Simulation summary

When the carbon-tin pair (C(O)–Sn(Hf)) in monoclinic HfO₂ is calculated with HSE06, the metastable charge-state transition level (-/2-) referenced to the VBM is 3.00 eV and the metastable charge-state transition level (-/2-) under the CBM is 2.69 eV.
When nickel replacing niobium (Ni(Nb)) in orthorhombic KNb₃O₈ [#63] is calculated with DD-RSH-CAM (remark: further charges may be stable), the charge-state transition level (3+/+) referenced to the VBM is 1.29 eV, the charge-state transition level (3+/+) under the CBM is 4.40 eV, the charge-state transition level (+/2-) referenced to the VBM is 2.81 eV and the charge-state transition level (+/2-) under the CBM is 2.88 eV.